Simulation summary

| Crystal | Symmetry | System | Method | Volume [Å³ per atom] |
|---|---|---|---|---|
| Sr2Cl2BrI | R3m | +3.6% biaxial strain in the (0001) plane | PBEsol | 33.9 |
| V2Cu5O6 | P1 | - | PBE+U | 11.0 |
| MnFeCo2Ni4 | C2/m | -1.2% [001] uniaxial strain | MEAM (force field) | 11.2 |
| Li3Cd | Fm-3m | - | PET-OMAD-S (machine-learned potential) | 17.7 |
| Hg2STe | P-4m2 | +1% biaxial strain in the (001) plane | PBEsol | 29.9 |
| MgIn2As2 | R-3m | - | PET-MAD-S 1.6 (machine-learned potential) | 24.8 |
| TlAlH4 | C2/c | - | SevenNet-l3i5 (machine-learned potential) | 12.8 |
| LaBiAl2O6 | I-42m | - | SevenNet-0+D3(BJ) (machine-learned potential) | 10.8 |